DFT results

1. MgBeTe2 (I-42d, no. 122): r2SCANh, of the electrons alone, at long wavelengths optical birefringence 0.013, refractive index (RI) 2.399
2. BaTeO3 (P21/m): B3LYP, of the electrons alone, at long wavelengths optical birefringence 0.133, refractive index (RI) 1.825
3. Ca3Mo2O7 (Cmc21, no. 36): PBEsol+U, on the structure from r2SCAN, of the electrons alone, at long wavelengths optical birefringence 0.258, refractive index (RI) 2.417
4. ilmenite-type MgSnO3 (R-3): r2SCAN, of the electrons alone, at long wavelengths optical birefringence 0.089, refractive index (RI) 1.889
5. InV3O8 (P1, no. 1): HSE06, on the structure from r2SCAN+U, of the electrons alone, at long wavelengths optical birefringence 0.186, refractive index (RI) 2.227
6. GeO (P212121, no. 19): r2SCANh, of the electrons alone, at long wavelengths optical birefringence 0.317, refractive index (RI) 2.448; vs experimental value: GeO (amorphous): refractive index 1.78
7. Si2Se (Cmcm, no. 63): B3LYP, of the electrons alone, at long wavelengths optical birefringence 0.916, refractive index (RI) 2.140
8. BaY2F8 (C2/m, no. 12): r2SCAN0, of the electrons alone, at long wavelengths optical birefringence 0.023, refractive index (RI) 1.522; vs experimental value: refractive index 1.51 (monoclinic, at 1000 nm, average over directions)
9. tetragonal spinel Mn2TiO4: HSE06, on the structure from r2SCAN+U, of the electrons alone, at long wavelengths optical birefringence 0.007, refractive index (RI) 2.138
10. ScGaO3 (P63cm, no. 185): r2SCAN, of the electrons alone, at long wavelengths optical birefringence 0.016, refractive index (RI) 2.040
11. Al2GeTe (I-42d, no. 122): r2SCAN, of the electrons alone, at long wavelengths optical birefringence 0.029, refractive index (RI) 3.169
12. K2TeO3 (P-3, no. 147): r2SCANh, of the electrons alone, at long wavelengths optical birefringence 0.056, refractive index (RI) 1.627